{"formula": "AlHCl2* → AlHCl* + Cl* on the Al-terminated NiAl(100) surface", "xc": "harmonic transition-state theory on r²SCAN+rVV10//rev-vdW-DF2", "remark": "the same calculation in rev-vdW-DF2 missed its lab check on barriers", "log10 of the forward rate constant in s⁻¹ (200 °C)": 10.5, "log10 of the forward rate constant in s⁻¹ (300 °C)": 10.9, "log10 of the forward rate constant in s⁻¹ (400 °C)": 11.2, "log10 of the backward rate constant in s⁻¹ (300 °C, per site at unit coverages)": 7.4, "log10 of the reaction probability per collision from the gas (300 °C)": 0.0}
{"formula": "reaction MoCp2* + H* → Mo(Cp)* + CpH* on Mo(111)", "xc": "harmonic transition-state theory on rev-vdW-DF2", "remark": "this method missed its lab check on barriers; an adsorbate's ring lies on the surface, and has nearly left its metal; the saddle is only one stage's, and another may be higher; DFT didn't follow the whole path", "log10 of the forward rate constant in s⁻¹ (200 °C, per site at unit coverages)": -1.8, "log10 of the forward rate constant in s⁻¹ (300 °C, per site at unit coverages)": 0.8, "log10 of the forward rate constant in s⁻¹ (400 °C, per site at unit coverages)": 2.6}